Calculated properties

Al3AgLa(1 0 0) slab in I4mm, 8.7 Å slab by PBE → mean distance to the nearest neighbour 2.756 Å, distance between the film's outermost nuclei 6.814 Å, shortest distance between two atoms 2.534 Å
Ca4P2O(1 0 0) slab in I4/mmm, 11.3 Å slab by PBEsol0 → ionization energy 3.5 eV
CaSb2, (010) film, about 9 Å thick by LDA → work function 4.0 eV
AlRuW in P-62m by PET-OMat-S (machine-learned potential) → shear modulus (Hill average) 58.70 GPa, Young's modulus (Hill average) 160.8 GPa, elastic constant C11 312.8 GPa, elastic constant C12 162.8 GPa, elastic constant C13 184.9 GPa, elastic constant C33 205.4 GPa